DFT results

According to HSEsol, In$_2$AsPS$_6$ [Imm2] (remark: doubtful: it includes the strain energy of another functional's geometry) has a ΔE$_{mix}$ vs. Immm InPS$_3$ and Immm InAsS$_3$ of 1.760 meV/atom.